Computed values

We ran GGA-PBEsol on YBi₃Mo₄N₁₂ (C2) and found that its average volume per atom is 15 Å3/atom.
We ran r²SCAN on the (010) surface of K2PdF3Br (Amm2) (9.9 Å film) and found that its CBM depth below vacuum is 3.9 eV.